Calculated properties

Crystal	Symmetry	System	Method	Density of states within about 0.4 eV of the Fermi energy [states/eV per atom]
Pd2InS3	P-3m1	Sn substituting for In, 1 in 6	r²SCAN	0.414